Computed values

At the HSE03 level, Sc<sub>6</sub>As<sub>2</sub>Se<sub>3</sub>S [C2] shows a calculated E<sub>gap</sub> of 0.00 eV.
At the r²SCAN-L level, In<sub>2</sub>AlP<sub>2</sub>As [P1] shows a calculated E<sub>gap</sub> of 1.21 eV.
According to HSE06, the Vac<sub>Br</sub><sup>×</sup> defect in KSrBr<sub>3</sub> [R-3] (30-atom cell) has a mean outward relaxation of the nearest neighbours around the defect of -0.077 Å and a maximum displacement of a host atom from its unrelaxed position of 0.201 Å.
According to PBEsol, Cr substituting for Si in Ni3Si [Pm-3m] (1 in 8) has a density of states within about 0.4 eV of the Fermi energy of 0.741 states/eV per atom, a spin polarisation in the vicinity of the Fermi level of 15.41 %, a net spin magnetisation per cell of 1.66 Bohr magnetons and a maximum site-projected spin moment of 1.471 Bohr magnetons.
At the HSE06 level, the Nb<sub>Co</sub> defect in B2 CoSi (6.25% Nb) (remark: doubtful) shows a net spin magnetisation per cell of 12.62 Bohr magnetons and a maximum site-projected spin moment of 1.134 Bohr magnetons.
At the LDA level, a (110)-oriented surface of TiCo<sub>2</sub>Sn [P4/mmm] (8.7 Å film) (remark: doubtful) shows a maximum site-projected spin moment of 0.000 Bohr magnetons.
At the PET-MAD-S 1.6 (machine-learned potential) level, Po substituting for Te in a sheet of Ti2TeSe6 (1 in 5) shows a substitution energy of -0.19 eV.
According to PBEsol, a neutral Se vacancy (next to 3 Ca, 2 Mn and 1 Sn) in Ca2MnSnSe4 [P2/m] (32-atom cell) (remark: doubtful: the moment doesn't fit the electron count, so bands are partly filled on this k-mesh) has a calculated max. energy gap near E<sub>F</sub> of 0.230 eV and a calculated occupied-unoccupied gap of 0.000 eV.
According to MACE-MPA-0 (machine-learned potential), SrAgBi [P6<sub>3</sub>mc] has a formation energy from the elements of -0.62 eV per atom.
At the r2SCAN level, the Mg<sub>Ga</sub> defect (site 2 of 7) in ordered In<sub>0.125</sub>Ga<sub>0.875</sub>N [Pm] (1 in 14) shows a unit-cell edge length a of 5.608 Å, a unit-cell parameter b of 3.226 Å, a unit-cell parameter c of 10.56 Å, a doped-site bond distance d<sub>avg</sub>, averaged over the 4 nearest neighbours of 2.042 Å and a volume change per atom of 0.631 %.
At the LDA (VWN) level, CaAg<sub>6</sub>Ga<sub>4</sub> [P-6m2] shows a density of states within about 0.4 eV of the Fermi energy of 0.352 states/eV per atom.
At the HSE06 level, a (111)-oriented surface of Rh<sub>3</sub>Ga [Pm-3m] (6.6 Å film) (remark: doubtful: it includes the strain energy of another functional's geometry) shows a surface formation energy of 1.60 J m⁻².
At the HISS+SOC level, a (11-20)-oriented surface of InSbSnS [R3m] (9.5 Å film) shows an ionization potential of 5.10 eV.
According to r2SCAN, the Fe<sub>La</sub><sup>×</sup> defect in La<sub>2</sub>FeZnO<sub>6</sub> [R-3] (40-atom cell) (remark: doubtful: the cells may differ in a second way, such as a distortion that only some of them made, so their differences needn't come from the stated change) has a density of states within about 0.4 eV of the Fermi energy of 0.117 states/eV per atom and a spin polarisation in the vicinity of the Fermi level of 87.01 %.
According to vdW-DF-cx, the Vac<sub>Mo</sub><sup>×</sup> defect in Ta<sub>3</sub>W<sub>3</sub>Mo [Cm] (28-atom cell, from the pure elements) (remark: doubtful: it includes the strain energy of another functional's geometry) has an energy of formation of 4.22 eV.
At the vdW-DF2 level, the Hf<sub>Zr</sub> defect in ZrTe<sub>3</sub> [P2<sub>1</sub>/m] (1 in 8) shows a substitution energy of 0.41 eV.
According to MS-PBEl, YNi<sub>4</sub>Ga<sub>6</sub> [P-6m2] has a density of states within about 0.4 eV of the Fermi energy of 0.377 states/eV per atom.
According to r2SCAN, a (010)-oriented surface of CoPt<sub>2</sub>Ge<sub>4</sub> [C2/m] (8.3 Å film) has a surface formation energy of 1.34 J m⁻².
According to LDA, Pd3Ag2Al [C2/m] has a density of states within about 0.4 eV of the Fermi energy of 0.267 states/eV per atom.
At the PBEsol level, a (110)-oriented surface of Au<sub>13</sub>Cu<sub>2</sub> [P-1] (7.9 Å film) shows a density of states within about 0.2 eV of the Fermi energy of 0.281 states/eV per atom.
At the PBEsol level, a neutral Rh vacancy in TiRh2Sn [I4/mmm] (32-atom cell, from the pure elements) shows an energy of formation of 1.70 eV.
According to r2SCAN, Cr<sub>4</sub>AgZnTe<sub>2</sub>Se<sub>6</sub> [R3m] has a V/N of 22.6 Å³/atom.
According to PBEsol, MoPd<sub>7</sub> [I4/mmm] has a V/N of 14.6 Å³/atom.
According to HSE06, the P<sub>Sb</sub> defect (site 3 of 4) in In<sub>3</sub>GaAl<sub>2</sub>Sb<sub>6</sub> [Pmm2] (1 in 24) has a substitution energy of -0.22 eV.